DFT results

According to r²SCAN, tetragonal CoLa$_{2}$Mg$_{2}$ (P4/mmm, tetragonal) has an incompressibility of 43 GPa. At the r²SCAN level, orthorhombic N$_{3}$SrTi$_{2}$ (Immm, orthorhombic) shows an incompressibility of 178 GPa. At the r²SCAN level, Zr6InC (R-3) shows an incompressibility of 106 GPa. At the r²SCAN level, tetragonal BiGaPt$_{6}$ (P4/mmm, tetragonal) shows an incompressibility of 203 GPa. According to r2SCAN+rVV10, monoclinic Ba$_{2}$Cl$_{7}$Er (P2$_{1}$/c, monoclinic) has an incompressibility of 37 GPa. According to r2SCAN+rVV10, orthorhombic Ba$_{3}$InZn (Cmcm, orthorhombic) has an incompressibility of 17 GPa. At the r²SCAN level, orthorhombic BaNb$_{2}$O$_{6}$ (C222$_{1}$, orthorhombic) shows an incompressibility of 97 GPa. At the r²SCAN level, Na4MgSi2Se6 (C2) shows an incompressibility of 32 GPa. According to r²SCAN, orthorhombic NaO$_{4}$SiYb (Pnma, orthorhombic) has an incompressibility of 109 GPa. At the r²SCAN level, rhombohedral BiCsF$_{6}$ (R$\bar{3}$, rhombohedral) shows an incompressibility of 14 GPa. According to r2SCAN+U, MgCoF6 (R-3) has an incompressibility of 41 GPa. According to r²SCAN, monoclinic Ga$_{2}$Sn$_{5}$Y$_{4}$ (P2/m, monoclinic) has an incompressibility of 68 GPa. According to r2SCAN+rVV10, HgCdTeS (R3m) has an incompressibility of 50 GPa. According to r²SCAN, TaNi4Rh (F-43m) has an incompressibility of 254 GPa. At the r²SCAN level, tetragonal InPd$_{2}$Zn$_{2}$ (P4/mbm, tetragonal) shows an incompressibility of 119 GPa. According to r²SCAN, hexagonal InLaPd$_{2}$ (P6$_{3}$/mmc, hexagonal) has an incompressibility of 88 GPa.